Computed values

At the HSE12 level, trigonal In1 Ni2 Pd1 Sb1 (P3m1, No. 156) (at p = 10 GPa) shows a computed band-gap energy of 0.00 eV.
According to HSE06, BSi2P (I-42d) (at 2 GPa) has an atomic volume of 14.9 Å^3/atom.
According to TASK, tetragonal ordered Ta4Al0.5Ga0.5Ge (P422, No. 89) has an electronic DOS in a window of about ±0.4 eV centered on the Fermi energy of 0.492 states/eV per atom.
According to HSE06, monoclinic Hg2 Mg1 S3 (Cc, No. 9) (uniaxially strained by +3.6% along [010]) has a computed min. direct gap of 1.512 eV, a strain energy of 5.187 meV per atom and an axial stress under uniaxial loading (tensile positive) of 1.880 GPa.